DFT results

SnV3C2 (space group P63/mmc, No. 194) (keeping the V3AlC2 lattice) was studied in r2SCAN+rVV10, where its density of states within about 0.4 eV of the Fermi level equals 0.673 states/eV per atom.
CsNaLiTaS4 (space group I-4) (at 3 GPa) was studied in r2SCAN, where its calculated band gap equals 2.9 eV.
Within HLE17, Al2MgSeSTe2 (space group P1, No. 1) (remark: doubtful) is found to have a hole mass (harmonic mean over directions) of 0.746 m_e.
Within DSH+SOC, Y3Se2SF3 (space group R32, No. 155) is found to have a calculated band gap of 2.8 eV.